CdIn4Sb4S (R3m) by HSE06+D3 → formation enthalpy -0.21 eV/atom
CaPtGa3 (I4mm, tetragonal) by DFT (r2SCAN) → formation enthalpy -0.72 eV/atom
NbTe3 (P2_1/m, monoclinic) by optB86b-vdW → formation enthalpy -0.32 eV/atom
LiGeTe2 (P-1, triclinic) by DFT (r2SCAN) → formation enthalpy -0.50 eV/atom
HfTiN (P3m1, trigonal) by DFT (r2SCAN) → formation enthalpy -1.36 eV/atom
Zr6Sn2O (P4/mnc) by DFT-PBEsol → formation enthalpy -0.94 eV/atom
SrRhAl4 (Pmma, orthorhombic) by DFT (r2SCAN) → formation enthalpy -0.60 eV/atom
MnIn6Bi2 (Amm2, orthorhombic) by r²SCAN+rVV10 → formation enthalpy 0.05 eV/atom
Ti3In2 (P4/m, tetragonal) by DFT (r2SCAN) → formation enthalpy -0.23 eV/atom
NaAcS2 (I4_1/amd, tetragonal) by hybrid DFT (HSE06) → formation enthalpy -2.02 eV/atom
Sr2Ta2O7 (Cmcm, orthorhombic) by DFT (r2SCAN) → formation enthalpy -3.33 eV/atom
LuCu4Al8 (I4/mmm, tetragonal) by DFT (r2SCAN) → formation enthalpy -0.32 eV/atom